DFT results

## NiSi(010) (clean surface, Pnma indexing, b = shortest axis), surface Ni atom (bonded to 6 Si, and to Ru of the adsorbate; 1.2 Å below the adsorbate-free surface's top heavy atom) beside intact adsorbed RuO4, coverage 0.89 × 10¹⁴ cm⁻²
PBEsol ΔSCF on r2SCAN+rVV10 geometries results
remark: its lab check passed, but had no case like this; the thin slab distorts; the surface is metastable, as it has a lower form; partly dissociated, with a bond stretched by over 18%; at best metastable, as a reacted form is lower
Ni 2p3/2 chemical shift referenced to the substrate's own Ni 2p3/2 line: -0.50 eV

## gaseous bis(1-dimethylamino-2-propoxo)nickel (Ni(dmap)2), Ni atom (bonded to 2 O and 2 N), isolated, in vacuum
HSE06 ΔSCF on r2SCAN+rVV10 geometries results
remark: its lab check passed, but lacked some of these elements; functionals disagree widely; less sure for a transition metal in a compound
XPS chemical shift of Ni 2p3/2 vs. Ni bonded to 4 C in Ni(CO)4(g): -1.63 eV

## pristine RuAl (110) facet, Ni atom (bonded to 4 C, and to Al and 2 Ru of the surface) of intact adsorbed NiCp2, coverage 1.00 × 10¹⁴ cm⁻²
RPBE ΔSCF on r2SCAN+rVV10 geometries results
remark: not checked against measurements; partly dissociated, with a bond stretched by over 18%; less sure for a transition metal in a compound
ΔBE(Ni 2p3/2) vs. Ni bonded to 4 C in gas-phase Ni(CO)4, after adding the work function Φ of the adsorbate-free surface: -4.65 eV